Calculated properties

Task: estimate the PBE0-D3(BJ) result for the gas-phase reaction Pt(iPr-amd)2 → Pt(iPr-amd) + iPr-amd (iPr-amd: N,N'-diisopropylacetamidinato).
Answer: r_min(Pt–N), leaving ligand, reactant 2.032 Å, r_max(Pt–N), leaving ligand, reactant 2.067 Å, total Wiberg-Mayer bond index to the leaving ligand 0.94, Q_Bader(L), L = leaving ligand, reactant geometry -0.36 e and electronic dissociation energy to unrelaxed fragments 529 kJ mol⁻¹